r²SCAN0 run on pyrochlore neodymium zirconate finished: energy of formation = -3.84 eV/atom; vs experiment: formation enthalpy -967.24 kcal/mol (298 K)
PBE run on orthorhombic Ba3ThSe7 (Imm2, No. 44) finished: energy of formation = -1.66 eV/atom
OFR2 run on 1T-ZrS2 (P-3m1) finished: energy of formation = -1.70 eV/atom; vs experiment: formation enthalpy -577.4 kJ/mol (hexagonal, 298 K)
RPA run on tetragonal tungsten disilicide, geometry: r2SCAN finished: energy of formation = -0.29 eV/atom; vs experiment: formation enthalpy -0.318 eV/atom (MoSi2-type, C11b, 298 K)
PBE+U run on orthorhombic barium manganese fluoride (Cmc21, No. 36) finished: energy of formation = -3.60 eV/atom
BEEF-vdW, with its ensemble's spread run on 1T-tin disulfide finished: energy of formation = -0.39 eV/atom; vs experiment: formation enthalpy -167 kJ/mol (298 K)
r²SCAN-L run on orthorhombic calcium bromide finished: energy of formation = -2.21 eV/atom; vs experiment: formation enthalpy -682.8 kJ/mol
SCAN run on Ca5(PO4)3F (P63/m) finished: energy of formation = -3.29 eV/atom; vs experiment: formation enthalpy -3287.4 kcal/mol for Ca10F2(PO4)6 (fluorapatite)